Calculated properties

a-InGaZnO (In:Ga:Zn = 2:3:1), Zn atom (bonded to 5 O; 2.75 Å from the defect) at interstitial H (charge +1; as a hydroxyl; nearest metals Ga at 2.6 Å, Ga at 2.6 Å, In at 2.7 Å, Zn at 2.8 Å and Ga at 2.8 Å)
functional: HSE06 on r2SCAN geometries
remark: such values missed their lab check; a learned potential made the glass; includes a lasting rearrangement of the glass
⁶⁷Zn C_Q: -15.6 MHz

diniobium nitride [P-31m, no. 162], Cl trapped at a vacancy of Nb, Cl coordinated by 5 Nb and 4 N
functional: RPBE on rescaled r2SCAN geometries
remark: not checked against measurements; the lowest interstitial has a host atom off its site, which may take a high barrier to reach; in the undisturbed crystal it would dissolve less, bind to vacancies more strongly and perhaps move faster
interstitial Cl–vacancy binding energy without zero-point correction (positive = attractive): 3.61 eV
Cl–vacancy binding energy (relative to interstitial Cl, positive for attraction, with r2SCAN ZPE correction): 3.63 eV

Ba-doped antipolar orthorhombic Pbca Hf0.5Zr0.5O2 with 3.12% Ba on the cation sites and 1.56% charge-compensating O vacancies on the O sites, lattice-matched to the polar phase's (111) plane under +2% biaxial strain, own minimum-energy orientation, cation disorder from a single Zr16Hf15BaO63 SQS
functional: HSE06 on r2SCAN+rVV10 geometries
remark: not checked against measurements
calculated bandgap energy (counting any defect levels): 5.40 eV

the gas-phase dissociative ionization e⁻ + Mg(NMe2)2 → Mg(NMe2) + NMe2⁺ (rearranged) + 2 e⁻
functional: PBE0-D3(BJ)//ωB97X-D3(BJ)
remark: not checked against measurements
0 K thermochemical threshold energy: 8.52 eV

CuI (110) surface, reaction Cu* + PMe3(g) → Cu(PMe3)* at a top Cu atom (originally bonded to 3 I), surface area of 1.52 nm² per cell
functional: HSE06-D3(BJ)//r2SCAN+rVV10
remark: not checked against measurements; includes a rearrangement of the surface
energy change on ligand uptake: -1.39 eV

Si replacing Ti at the Σ5 [001] tilt boundary with symmetric (210) boundary planes in NaCl-structure TiN, most favorable segregation site, 1 solute per 0.80 nm²
functional: r²SCAN
shortest Si–N interatomic distance involving the solute: 1.74 angstrom
QTAIM charge of the Si solute: 0.91 e
V_Voronoi of the Si solute: 14.1 Å³

a-InGaZnO (In:Ga:Zn = 3:1:2), O atom (neighbours Ga at 1.86 Å (which has 4 O), In at 2.09 Å (5 O), In at 2.13 Å (5 O)), undefected host, quenched structure no. 5, broadening width 1 eV, energies corrected to reproduce the experimental peak in ZnO
functional: r2SCAN with a full core hole
remark: not checked against measurements; a learned potential made the glass
σ_peak (O K-edge absorption, 1st of 3 peaks): 1.07 Mb
maximum cross-section σ_max of O K-edge absorption peak 2 of 3: 0.77 Mb
peak absorption cross section σ_peak at the oxygen K edge (3rd peak out of 3): 0.56 Mb

hydrolysis of SiH(GeH3)(OH)–GeH3 (a cluster mimicking SiGe) at the Si–Ge bond promoted by NH3(aq), 1 M etchant, 3 more waters treated explicitly, associative channel
functional: r2SCAN-D4/SMD//B3LYP-D4
remark: this method missed its lab check; ωB97M-V's barriers for Ge and SiGe are far above those from measured etch rates
ΔG‡ at 25 °C (maximum rise in G from the reactants or any prior minimum): 38.7 kJ mol⁻¹
log10 k (Eyring, per bond, k in s⁻¹, 25 °C, 1 M etchant): 6.0

clean amorphous InGaZnO4 surface, reaction Si2Cl6 → SiCl3* + SiCl3* (dissociative adsorption; SiCl3 = trichlorosilyl), in-plane supercell area of 1.16 nm²
functional: r2SCAN+rVV10
remark: one patch of a glass that a learned potential made
product bond length r(Si–O) for the newly formed bond: 1.63 angstrom
product bond length r(Si–In) for the newly formed bond: 2.61 angstrom

an extra H atom in amorphous Ti42C17N41, mean over cells, without zero-point energy
functional: RPBE on rescaled r2SCAN geometries
remark: not checked against measurements; a learned potential made the glass
energy change per atom on dissolving from H2 gas into the most stable site: -0.32 eV

InGaZnO4 (R3m) containing 1.4×10²¹ cm⁻³ of Re_In defects (11.1% of In sites), crystal with separate Ga and Zn layers, neutral dopants in a periodic supercell, undoped r2SCAN lattice parameters, without SOC
functional: LAK on r2SCAN geometries
remark: not checked against measurements
εF − εc: 1.252 eV

amorphous indium zinc oxide with an atomic In:Zn ratio of 2:1, In atom (with a share of the trapped electrons; neighbours O at 2.11, 2.21, 2.27 and 2.52 Å; nearest metal In at 2.86 Å; 1.65 Å from the defect) at an O vacancy (charge 0; the missing O was bonded to 3 In and 1 Zn; nearest metals In at 1.6 Å, Zn at 1.8 Å, In at 2.0 Å, In at 2.9 Å and In at 3.7 Å)
functional: HSE06 ΔSCF on r2SCAN geometries
remark: not checked against measurements; a learned potential made the glass; includes a lasting rearrangement of the glass
ΔBE(In 3d) relative to the In mean in the defect-free film: -0.09 eV